* La2Ni4SiGe3 [Amm2, orthorhombic]: PET-OMat-S (machine-learned potential) Voigt–Reuss–Hill shear modulus 44.35 GPa, Hill-averaged Young's modulus 116.7 GPa, Γ-point frequency of the computational cell's topmost phonon branch 321.3 cm⁻¹, energy of mixing ΔE_mix (reference states: LaNi2Ge2 and LaNi2Si2, both in space group I4/mmm) -3.290 meV per atom, Poisson's ratio (Voigt–Reuss–Hill average) 0.316, longitudinal wave speed cL in a polycrystal 4.745 km/s
* Y2O3 [R-3c, rhombohedral]: r2SCAN meta-GGA Voigt–Reuss–Hill shear modulus 66.81 GPa, Hill-averaged Young's modulus 174.2 GPa, elastic stiffness c11 271.5 GPa, elastic stiffness c12 135.0 GPa, elastic stiffness c13 94.86 GPa, elastic stiffness c33 182.8 GPa [experiment: Y2O3 (Ia-3): shear modulus 69.6 GPa (ceramic, 298 K, extrapolated to zero porosity); Y2O3 (cubic, Ia-3): Young's modulus 179 GPa (ceramic)]
* Ti2SiGe [P-6m2, hexagonal]: PET-OMat-S (machine-learned potential) Voigt–Reuss–Hill shear modulus 36.92 GPa, Hill-averaged Young's modulus 98.52 GPa, elastic stiffness c11 107.3 GPa, elastic stiffness c12 77.55 GPa, elastic stiffness c13 106.2 GPa, elastic stiffness c33 182.7 GPa
* NaLi3Cl4 [Pm-3m]: PET-OMat-S (machine-learned potential) Voigt–Reuss–Hill shear modulus 18.67 GPa, Hill-averaged Young's modulus 46.31 GPa, energy of mixing ΔE_mix (reference states: LiCl and NaCl, both in space group Fm-3m) 32.20 meV per atom, Poisson's ratio (Voigt–Reuss–Hill average) 0.240, longitudinal wave speed cL in a polycrystal 5.162 km/s, polycrystalline transverse sound velocity 3.019 km/s
* CdI2-type H2ZnO2: PBE+D3(BJ) Voigt–Reuss–Hill shear modulus 32.65 GPa, Hill-averaged Young's modulus 82.49 GPa, elastic stiffness c11 145.0 GPa, elastic stiffness c12 70.57 GPa, elastic stiffness c13 21.08 GPa, elastic stiffness c33 67.56 GPa
* In3GaN4 [P-43m, cubic]: SevenNet-l3i5+D3(BJ) (machine-learned potential) Voigt–Reuss–Hill shear modulus 55.76 GPa, Hill-averaged Young's modulus 147.9 GPa, energy of mixing ΔE_mix (reference states: InN and GaN, both in space group F-43m) 22.09 meV per atom, Poisson's ratio (Voigt–Reuss–Hill average) 0.326, HV (empirical estimate) 8.419 GPa, longitudinal wave speed cL in a polycrystal 5.693 km/s
* Cd4ZnHgSSe5 [P1, triclinic]: Stillinger-Weber (force field) Voigt–Reuss–Hill shear modulus 30.33 GPa, Hill-averaged Young's modulus 77.22 GPa, Γ-point frequency of the computational cell's topmost phonon branch 360.1 cm⁻¹, energy of mixing ΔE_mix (reference states: Cd4Hg2SSe5 and Cd4Zn2SSe5, both in space group Cm) 0.019 meV per atom, Poisson's ratio (Voigt–Reuss–Hill average) 0.273, longitudinal wave speed cL in a polycrystal 4.028 km/s
* Sn2SiGe3 [Cmc21]: GFN1-xTB (tight binding) Voigt–Reuss–Hill shear modulus 26.97 GPa, Hill-averaged Young's modulus 71.77 GPa, Γ-point frequency of the computational cell's topmost phonon branch 352.5 cm⁻¹, energy of mixing ΔE_mix (reference states: SiGe and SnGe, both in space group P63mc) -44.95 meV per atom, Poisson's ratio (Voigt–Reuss–Hill average) 0.331, HV (empirical estimate) 4.072 GPa
* SnAlInGeO6 [R3]: SevenNet-0 (machine-learned potential) Voigt–Reuss–Hill shear modulus 42.02 GPa, Hill-averaged Young's modulus 113.5 GPa, elastic stiffness c11 230.8 GPa, elastic stiffness c12 118.8 GPa, elastic stiffness c13 86.96 GPa, elastic stiffness c33 142.5 GPa
* chalcopyrite MgSiP2 [I-42d]: DFT-LDA Voigt–Reuss–Hill shear modulus 35.64 GPa, Hill-averaged Young's modulus 92.79 GPa, elastic stiffness c11 126.3 GPa, elastic stiffness c12 53.30 GPa, elastic stiffness c13 66.23 GPa, elastic stiffness c33 86.39 GPa
* In6AsSb5 [Cm, monoclinic]: PET-OMat-S (machine-learned potential) Voigt–Reuss–Hill shear modulus 18.25 GPa, Hill-averaged Young's modulus 47.49 GPa, Γ-point frequency of the computational cell's topmost phonon branch 186.1 cm⁻¹, Poisson's ratio (Voigt–Reuss–Hill average) 0.301, HV (empirical estimate) 2.756 GPa, longitudinal wave speed cL in a polycrystal 3.454 km/s
* Ta2W2Mo [Cm, monoclinic]: PET-OMat-S (machine-learned potential) Voigt–Reuss–Hill shear modulus 82.13 GPa, Hill-averaged Young's modulus 221.3 GPa, Poisson's ratio (Voigt–Reuss–Hill average) 0.347, longitudinal wave speed cL in a polycrystal 4.640 km/s, polycrystalline transverse sound velocity 2.244 km/s, Debye temperature from elastic constants 293.1 K
* Al5GaP2As4 [Cm, monoclinic]: GFN1-xTB (tight binding) Voigt–Reuss–Hill shear modulus 31.73 GPa, Hill-averaged Young's modulus 82.22 GPa, Γ-point frequency of the computational cell's topmost phonon branch 404.0 cm⁻¹, energy of mixing ΔE_mix (reference states: Ga3PAs2 and Al3PAs2, both in space group Imm2) -20.31 meV per atom, Poisson's ratio (Voigt–Reuss–Hill average) 0.296, HV (empirical estimate) 4.791 GPa
* Bi2Sb2S3TeSe2 [Pm]: SevenNet-0+D3(BJ) (machine-learned potential) Voigt–Reuss–Hill shear modulus 11.85 GPa, Hill-averaged Young's modulus 32.06 GPa, Γ-point frequency of the computational cell's topmost phonon branch 253.1 cm⁻¹, energy of mixing ΔE_mix (reference states: Bi2Sb2S3Se3 and Bi2Sb2S3Te3, both in space group Cm) 10.56 meV per atom
* Sr2Ca2Al6O13 [Fmm2, orthorhombic]: rigid-ion Morse (force field) Voigt–Reuss–Hill shear modulus 23.55 GPa, Hill-averaged Young's modulus 64.84 GPa, Γ-point frequency of the computational cell's topmost phonon branch 849.1 cm⁻¹, energy of mixing ΔE_mix (reference states: Ca4Al6O13 and Sr4Al6O13, both in space group I-43m) 3.294 meV per atom
* Hf5ZrN6O3 [Cm]: MACE-MPA-0+D3(BJ) (machine-learned potential) Voigt–Reuss–Hill shear modulus 83.26 GPa, Hill-averaged Young's modulus 218.2 GPa, Γ-point frequency of the computational cell's topmost phonon branch 735.3 cm⁻¹, energy of mixing ΔE_mix (reference states: Hf2N2O and Zr2N2O, both in space group Cm) 2.183 meV per atom, Poisson's ratio (Voigt–Reuss–Hill average) 0.311, longitudinal wave speed cL in a polycrystal 5.380 km/s